Simulation summary

## TlGaTe2 (space group I4/mcm, no. 140)
DFT-r2SCAN results
formation energy: -0.46 eV/atom

## IrSbS (space group Pmn2_1, no. 31)
PET-OMat-S (machine-learned potential) results
formation energy: -0.45 eV/atom

## CsCl-type LiAg
DFT-PBEsol results
formation energy: -0.19 eV/atom

## SnGeSeTe (space group Pmc21)
DFT-r2SCAN results
remark: doubtful: it includes the strain energy of another functional's geometry
formation energy: -0.18 eV/atom

## ordered In0.5Ga0.5Sb0.25P0.75 (space group R3m, no. 160)
PET-MAD-S 1.6 (machine-learned potential) results
formation energy: -0.29 eV/atom

## FeB (space group Cmcm)
DFT-PBE results
formation energy: -0.38 eV/atom
expt.: FeB (orthorhombic, Pnma): formation enthalpy -71.2 kJ/mol

## SnBiSbTe4 (space group R3m, no. 160), free-standing 2D crystal, 1 layer
PET-OMat-S (machine-learned potential) results
remark: doubtful: it includes the strain energy of another functional's geometry
formation energy: -0.21 eV/atom

## Pb5S4Se (space group C2/m)
DFT-PBE results
formation energy: -0.56 eV/atom